DFT results

crystal & symmetry & system & method & remark & result \\
\hline
AlN & - & complex of a substitutional Zn impurity at the Al site and a substitutional Ca impurity at the Al site, charge -1, spin 1/2, about Cs symmetry, nucleus: Al with 4 N at 1.86 to 1.89 Å, 1.86 Å from the atom with the most spin, mean of 2 alike & PBEsol on HSE06 geometries & - & quadrupole coupling constant C_Q(²⁷Al) -3.80 MHz; Voronoi atomic spin population ρ 0.000 electrons \\
α-Al2O3 & - & complex of a substitutional F impurity at the O site and a substitutional C impurity at the O site, charge +1, spin 1, about C1 symmetry, nucleus: Al with 5 O at 1.85 to 1.99 Å and 1 C at 1.97 Å, 1.97 Å from the atom with the most spin & PBEsol on HSE06 geometries & the ground state is unsure & quadrupole coupling constant C_Q(²⁷Al) -7.97 MHz; Voronoi atomic spin population ρ 0.038 electrons \\
4H-SiC & - & complex of F in an interstitial position and a substitutional Al impurity at the Si site, 4H polytype, charge -1, spin 1/2, on the hexagonal site of Si, about C1 symmetry, nucleus: Al with 1 F at 1.77 Å and 3 C at 1.94 to 1.99 Å, part of the defect, 2.44 Å from the atom with the most spin & DFT-HSE06 & this charge is never the stable one & quadrupole coupling constant C_Q(²⁷Al) 21.7 MHz; quadrupole asymmetry parameter 0.13; Voronoi atomic spin population ρ 0.048 electrons; s contribution to the site's PAW-sphere spin magnetisation -0.001 electrons; N_p↑ − N_p↓ in the atom's PAW sphere 0.012 electrons; N_d↑ − N_d↓ in the atom's PAW sphere 0.008 electrons \\
HfZrO4 & Pc & Al on Zr's site next to Ta on Hf's site, polar orthorhombic phase, Hf and Zr in alternate (001) planes, charge -1, spin 1/2, about C1 symmetry, nucleus: Al with 5 O at 1.82 to 2.06 Å, part of the defect, 3.86 Å from the atom with the most spin & PBEsol on HSE06 geometries & - & quadrupole coupling constant C_Q(²⁷Al) 6.69 MHz; Voronoi atomic spin population ρ 0.000 electrons \\